DFT results

BaSc4Au3Pb (P4/nmm)
functional: r²SCAN
volume per atom: 24.7 A^3/atom

sample of ZnO with 10^15.3 Li and 10^17.8 F dopant atoms per cubic centimeter that was grown at 1000 °C (anion share 1, hydrogen pressure 10^0 bar) before annealing at 950 °C
functional: VASP (PBEsol with hybrid band edges)
remark: hydrogen from H2 or its compound with the anion, whichever gives it the lower chemical potential
electronic chemical potential μ_e at T = 300 K: 2.95 eV
decimal logarithm of the solubility in atoms per cubic centimetre: 20.61
thermodynamic supersaturation: 0.0767 eV

SnS, doped with 10^18.4 cm⁻³ Na, grown at 350 °C with anion share 1
functional: VASP (PBEsol)
remark: an upper limit
log10 of the compensating charge density in e/cm³: 12

Ga5Rh4 (C2/m, No. 12), (0 1 0) surface plane
functional: RPBE
final-state energy E_FS for CH4 dissociation (adjacent fragments, RPBE): 0.85 eV

H–Si–NH–Si(O)–OCH3 dimer under −1% strain
functional: GGA-PBE
combined strain and steric hindrance energy: 0.76 eV per dimer
ionization energy: 3.92 eV

TlLuTe2 (P-3m1)
functional: r²SCAN+rVV10
net magnetization: 0.00 Bohr magnetons per atom

AuBe5-type ZrNi5 (F-43m)
functional: r²SCAN
volume per atom: 12.2 A^3/atom

RhPd2AuBe2 (P4/mmm)
functional: GGA-PBEsol
net magnetization: 0.00 Bohr magnetons per atom

InOBr (Pmmn, No. 59)
functional: vdW-DF-cx
mass density: 5.38 g/cc
energy relative to competing phases: 0 meV atom⁻¹

WS2, doped with 10^19.5 cm⁻³ Ta, grown at 900 °C with anion share 0
functional: VASP (PBEsol with hybrid band edges)
log10 of the hole concentration in cm⁻³: 18.14
thermodynamic supersaturation: -0.615 eV

rock salt YSe (Fm-3m, No. 225)
functional: r²SCAN+rVV10
net magnetization: 0.00 Bohr magnetons per atom

GaRh2Si (P21/m, No. 11), (0 0 1) surface plane
functional: PET-MAD, on a structure that it relaxed and DFT didn't
adsorption energy E_ads of COOH (structure optimized and energy computed with a machine-learning interatomic potential): -1.07 eV
adsorption energy E_ads of HCOO (structure optimized and energy computed with a machine-learning interatomic potential): -2.33 eV
adsorption energy difference E_ads(COOH) − E_ads(HCOO) from MLIP relaxations: 1.26 eV

CaRh2Ge2 (I4/mmm), (001) surface
functional: r²SCAN
E_surf: 1.05 J/m2

ScLaS3 (Pnma, No. 62)
functional: r²SCAN
mass density: 4.07 g/cc
energy relative to competing phases: -25 meV atom⁻¹
atomization energy per atom: 5.76 eV per atom

SnYSbO6 (Pna21, No. 33)
functional: r²SCAN
net magnetization: 0.00 Bohr magnetons per atom

ZnK2SiO4 (I-4, No. 82)
functional: r²SCAN
volume per atom: 14.4 A^3/atom

NePt3O4 (Pm-3n, No. 223), spin-paired calculation
functional: r²SCAN+rVV10
mass density: 12.49 g/cc
atomization energy per atom: 4.16 eV per atom
total DOS at the Fermi energy: 0.537 per eV per atom

Be4LaKN4 (P4/nbm, No. 125)
functional: r²SCAN
net magnetization: 0.00 Bohr magnetons per atom

KYSiS4 (P21)
functional: r²SCAN
formation enthalpy: -1.64 eV per atom

Ca2MgO2Br2 (P3m1)
functional: r²SCAN+rVV10
volume per atom: 19.7 A^3/atom

Ir3AcB2 (P6/mmm, No. 191), interstitial H
functional: r²SCAN
binding energy of a single interstitial H atom: -0.59 eV
partial atomic volume of a single added H atom: 4.1 Å³
total magnetic moment of the cell with one extra H atom relative to the pristine cell: 0.00 Bohr magnetons

NaBaAl4O6N (P31c)
functional: r²SCAN
hydrogenic donor binding energy: 77.29 meV
effective donor Bohr radius a_D: 9.5 angstrom
static permittivity ε_s in the screened Coulomb potential of a point charge: 10.3

Heusler LuCu2In (Fm-3m)
functional: r²SCAN
formation enthalpy: -0.35 eV per atom

Tl2Pt (I4/mcm, No. 140)
functional: GGA-PBE
net magnetization: 0.00 Bohr magnetons per atom